- MoO3 (space group C2, no. 5): r2SCAN energy above competing phases 64 meV/atom
- Ni3Ga3Ge2 (space group R3m, no. 160): r2SCAN energy above competing phases 28 meV/atom, cohesive energy 4.08 eV/atom, states at Fermi level 0.28 per eV per atom
- Na12Ag3GaCl16 (space group Im-3m, no. 229): r2SCAN+rVV10 energy above competing phases 58 meV/atom
- Mn6In2C3 (space group P4_2/m, no. 84): r2SCAN energy above competing phases 93 meV/atom, states at Fermi level 0.31 per eV per atom
- SrMo4Re2Se8 (space group P-1, no. 2): r2SCAN (remark: with spin-orbit coupling) energy above competing phases 32 meV/atom
- ScMoGe (space group Pnma, no. 62): r2SCAN energy above competing phases -5 meV/atom
- Tl4WO5 (space group I4, no. 79): r2SCAN energy above competing phases 4 meV/atom
- HfZrO4 (space group P2/c, no. 13): r2SCAN energy above competing phases 34 meV/atom